First-principles data

[r²SCAN] rhombohedral gallium(III) sulfide (space group R-3c), (11-23) face: surface formation energy = 0.30 J m-2
[r²SCAN] orthorhombic Mn₅Fe₃ (space group Cmmm), (0 0 1) face: surface formation energy = 2.02 J m-2
[r2SCAN+rVV10] triclinic C₂₂H₄O₂F₈ (space group P-1), (0 1 0) face: surface formation energy = 0.13 J m-2
[r²SCAN] monoclinic cesium calcium phosphate (space group P2₁/m), (0 0 1) face: surface formation energy = 0.19 J m-2
[r²SCAN] Fe5Ga2Si (space group I4/mmm), (100) surface: surface formation energy = 1.73 J m-2
[r²SCAN] α-diplatinum silicide, (2 1 3) face: surface formation energy = 1.52 J m-2
[r²SCAN] orthorhombic CdZn₄Se₄S (space group Imm2), (1 0 0) face: surface formation energy = 0.42 J m-2
[r²SCAN] B2 RuGa, (2 1 0) face: surface formation energy = 2.19 J m-2
[r²SCAN] tetragonal ReRh₂Pt₂ (space group I4/mmm), (1 0 5) face: surface formation energy = 2.15 J m-2
[r²SCAN] hexagonal ThFe₄B (space group P6/mmm), (10-10) face: surface formation energy = 2.08 J m-2
[r²SCAN] orthorhombic V₄C₃ (space group Cmmm), (0 1 0) face: surface formation energy = 2.23 J m-2
[r²SCAN] Th2Zn17-type Sm₂Fe₁₅Al₂ (space group R-3m), (0001) face: surface formation energy = 1.91 J m-2
[GGA-PBEsol] tetragonal Pt₅InSi (space group P4/mmm), (0 0 1) face: surface formation energy = 1.82 J m-2
[r²SCAN] orthorhombic PrPd₂Si (space group Pnma), (1 0 1) face: surface formation energy = 1.21 J m-2
[r²SCAN] cubic lanthanum titanium trioxide, (2 2 1) face: surface formation energy = 1.33 J m-2
[r²SCAN] rock-salt GeSe (space group Fm-3m), (210) surface (remark: perhaps lowered by a distortion): surface formation energy = 0.19 J m-2